DFT results

Task: estimate the ωB97M-V//ωB97X-D3(BJ) result for gaseous CrMe2⁻ (anion of: dimethylchromium).
Answer: spin degeneracy of the electronic ground state 6

Q: What does ωB97M-V//ωB97X-D3(BJ) give for gaseous MoFCl2⁺ (cation of: dichlorofluoromolybdenum)?
A: The spin degeneracy of the electronic ground state is 3.